Task: estimate the transition-state theory on optB88-vdW//r²SCAN+rVV10 (no better than guessing on published processes) result for the initial uptake of MoCl5 after the inhibitor 3-hexyne (100 Pa; a full layer wherever it stays) on bare Mo(110) as against amorphous Ta2O5 with 4.7 × 10¹⁴ OH/cm² (partial pressure of the precursor: 10 Pa) (remark: r2SCAN+rVV10 missed its lab check on sticking probabilities; first steps on ideal surfaces, not a film's selectivity; one patch of a glass that a learned potential made; the limits are for a further step that takes 1 s or no time; the slab has a lower form; this approach missed its lab check on selectivity; uptake on Mo(110) is rough; uptake on Ta2O5 may be too high).
Answer: lower limit of log10 of the uptake rate on Mo(110) over that on Ta2O5 (400 °C) -4.6, lower limit of log10 of the uptake rate on Mo(110) over that on Ta2O5 (550 °C) -7.0, upper limit of log10 of the uptake rate on Mo(110) over that on Ta2O5 (400 °C) -0.1 and upper limit of log10 of the uptake rate on Mo(110) over that on Ta2O5 (550 °C) -0.4

Q: What does r²SCAN+rVV10 with HSE06 band edges give for N_Sb in cubic AlSb?
A: The zero phonon line (hole capture at charge -1) is 1.33 eV.